Formula, Space group, Method, Remark, Result
NbSn2PtTe2Se6, P-1, r²SCAN+D3(BJ), -, density 6.586 g/cm³; mean distance to the nearest neighbour 2.611 Å; lattice constant a 6.197 Å; lattice constant b 6.715 Å; lattice constant c 7.605 Å; mean distance from Te to its 3 nearest neighbours 2.813 Å
BaPbMgN6Ge6O6, R3, HSE06, -, density 4.816 g/cm³; mean distance to the nearest neighbour 1.837 Å; lattice constant a 8.390 Å; lattice constant c 16.71 Å; mean distance from Ba to its 6 nearest neighbours 2.849 Å; mean distance from Pb to its 6 nearest neighbours 2.735 Å
Mo3ZrS6Te2, Imm2, r²SCAN+D3(BJ), -, density 5.499 g/cm³; mean distance to the nearest neighbour 2.478 Å; lattice constant a 3.346 Å; lattice constant b 25.66 Å; lattice constant c 5.814 Å; mean distance from Mo to its 3 nearest neighbours 2.413 Å
Mg3BeCd2Se6, P1, HSE06, -, density 4.275 g/cm³; mean distance to the nearest neighbour 2.442 Å; lattice constant a 7.169 Å; lattice constant b 7.167 Å; lattice constant c 7.197 Å; mean distance from Be to its 4 nearest neighbours 2.280 Å
Mn2Co5RhAl8, I4/mmm, PBEsol, -, density 6.351 g/cm³; mean distance to the nearest neighbour 2.466 Å; lattice constant a 4.021 Å; lattice constant c 23.40 Å; mean distance from Co to its 8 nearest neighbours 2.460 Å; mean distance from Rh to its 8 nearest neighbours 2.503 Å
Nb2WSi3Ge3, C2, r2SCAN, -, density 8.293 g/cm³; mean distance to the nearest neighbour 2.595 Å; lattice constant a 4.820 Å; lattice constant b 8.421 Å; lattice constant c 6.629 Å; β of the conventional cell 90.03 °
Gd2Co2B3C, P1, PBEsol, -, density 7.651 g/cm³; mean distance to the nearest neighbour 1.928 Å; lattice constant a 3.760 Å; lattice constant b 3.813 Å; lattice constant c 7.317 Å; mean distance from C to its nearest neighbour 1.508 Å
Cu2HgSiTe3S, Cm, HSE06, -, density 6.180 g/cm³; mean distance to the nearest neighbour 2.412 Å; lattice constant a 8.459 Å; lattice constant b 8.524 Å; lattice constant c 7.072 Å; β of the conventional cell 125.7 °
Zr3O2Se3Te, Cm, r²SCAN+D3(BJ), -, density 5.085 g/cm³; mean distance to the nearest neighbour 2.355 Å; lattice constant a 15.07 Å; lattice constant b 3.527 Å; lattice constant c 8.764 Å; β of the conventional cell 110.1 °
Mn7CrCo4Ge4, P-43m, PBEsol, doubtful, density 8.815 g/cm³; mean distance to the nearest neighbour 2.431 Å; lattice constant a 5.661 Å; mean distance from Cr to its 8 nearest neighbours 2.456 Å; mean distance from Mn to its 8 nearest neighbours 2.450 Å
Mg5S3TeSe, Imm2, HSE06, -, density 3.557 g/cm³; mean distance to the nearest neighbour 2.619 Å; lattice constant a 3.802 Å; lattice constant b 5.437 Å; lattice constant c 19.16 Å; mean distance from Se to its 6 nearest neighbours 2.755 Å
Sn3Ge3SeS3Te2, Cm, PBEsol, -, density 5.721 g/cm³; mean distance to the nearest neighbour 2.677 Å; lattice constant a 17.84 Å; lattice constant b 4.063 Å; lattice constant c 8.214 Å; β of the conventional cell 101.7 °
Ti4H7F, P-43m, PBEsol, -, density 3.978 g/cm³; mean distance to the nearest neighbour 1.913 Å; lattice constant a 4.495 Å; mean distance from H to its 4 nearest neighbours 1.934 Å; mean distance from F to its 4 nearest neighbours 2.050 Å
Ti6VCrMn8, I4/mmm, PBEsol, -, density 7.026 g/cm³; mean distance to the nearest neighbour 2.494 Å; lattice constant a 4.101 Å; lattice constant c 23.32 Å; mean distance from V to its 8 nearest neighbours 2.456 Å; mean distance from Cr to its 8 nearest neighbours 2.456 Å
Y4NiRu3Ga, Cm, r2SCAN, -, density 7.141 g/cm³; mean distance to the nearest neighbour 2.669 Å; lattice constant a 10.40 Å; lattice constant b 4.068 Å; lattice constant c 9.250 Å; β of the conventional cell 110.7 °
Sc2Ga4AlInO12, C2, r2SCAN, -, density 5.092 g/cm³; mean distance to the nearest neighbour 1.882 Å; lattice constant a 9.659 Å; lattice constant b 9.053 Å; lattice constant c 5.308 Å; β of the conventional cell 99.17 °
Zr2TiN3, P-62c, r2SCAN, -, density 6.160 g/cm³; mean distance to the nearest neighbour 2.190 Å; lattice constant a 5.350 Å; lattice constant c 5.922 Å; mean distance from Ti to its 3 nearest neighbours 2.194 Å; mean distance from Zr to its 3 nearest neighbours 2.191 Å
Ag6Cu3Al2In, C2/m, r2SCAN, -, density 8.847 g/cm³; mean distance to the nearest neighbour 2.745 Å; lattice constant a 9.797 Å; lattice constant b 5.633 Å; lattice constant c 6.847 Å; β of the conventional cell 90.23 °
NbV3Ir4, I4/mmm, r2SCAN, -, density 14.74 g/cm³; mean distance to the nearest neighbour 2.701 Å; lattice constant a 5.548 Å; lattice constant c 7.425 Å; mean distance from Nb to its 12 nearest neighbours 2.725 Å; mean distance from V to its 12 nearest neighbours 2.725 Å
W3SeS5, Cm, r²SCAN+D3(BJ), -, density 7.917 g/cm³; mean distance to the nearest neighbour 2.418 Å; lattice constant a 5.527 Å; lattice constant b 9.573 Å; lattice constant c 6.532 Å; β of the conventional cell 106.3 °
Y2NbVSe8, I-4, r2SCAN, -, density 5.104 g/cm³; mean distance to the nearest neighbour 2.456 Å; lattice constant a 6.514 Å; lattice constant c 14.62 Å; mean distance from V to its 4 nearest neighbours 2.296 Å; mean distance from Nb to its 4 nearest neighbours 2.417 Å
Y2NiGe2, C2/m, PBEsol, -, density 6.610 g/cm³; mean distance to the nearest neighbour 2.610 Å; lattice constant a 10.30 Å; lattice constant b 4.171 Å; lattice constant c 10.10 Å; β of the conventional cell 117.9 °
YNpH4, P4/mmm, PBEsol, -, density 7.958 g/cm³; mean distance to the nearest neighbour 2.231 Å; mean distance from Np to its 8 nearest neighbours 2.245 Å; mean distance from Y to its 8 nearest neighbours 2.228 Å
Li2TlI2Cl, I-42m, HSE06, -, density 4.450 g/cm³; mean distance to the nearest neighbour 2.695 Å; lattice constant a 6.011 Å; lattice constant c 20.96 Å; mean distance from I to its 2 nearest neighbours 2.824 Å; mean distance from Cl to its 2 nearest neighbours 2.323 Å